DFT results

When Ir grown by thermal ALD on Ir(111) from alternating pulses of (EtCp)Ir(CO)2 and O₃ (doses: 10 Pa for 2 s then 100 Pa for 10 s, with 5 s purges) is calculated with a mean-field microkinetic model on RPBE//rev-vdW-DF2 (worse than guessing on published processes) (remark: this model missed its lab check; the precursor already loosens a ligand as it lands; the model has no sink for the precursor's carbon, so any that stays limits growth; saturation is unsure, as dense layers rebuild the surface; etching; that may be false, as this functional puts deposition too far uphill; etching may be this functional's error), the net areal density of Ir atoms added per cycle at 400 °C is -4.9e+06 atoms/nm².